Simulation summary

According to r2SCAN, Ag2O3 in Fdd2 has a position of the strongest infrared absorption band of 578 cm-1, an intensity of the strongest IR band of 631 km/mol, a ΣI_IR of 1650 km/mol and a highest polar longitudinal optical phonon frequency of 615 cm-1. According to r2SCAN+rVV10 and r2SCAN, Ga4SnSb2Te in I-42m has a position of the strongest infrared absorption band of 214 cm-1, an intensity of the strongest IR band of 247 km/mol, a ΣI_IR of 842 km/mol and a highest polar longitudinal optical phonon frequency of 244 cm-1. According to r2SCAN, Sn3PS4F3 in R3 has a position of the strongest infrared absorption band of 424 cm-1, an intensity of the strongest IR band of 1726 km/mol, a ΣI_IR of 5580 km/mol and a highest polar longitudinal optical phonon frequency of 561 cm-1. At the r2SCAN+rVV10 and r2SCAN level, 2H-SnS2 in P-3m1 shows a position of the strongest infrared absorption band of 208 cm-1, an intensity of the strongest IR band of 1121 km/mol, a ΣI_IR of 1196 km/mol and a highest polar longitudinal optical phonon frequency of 359 cm-1.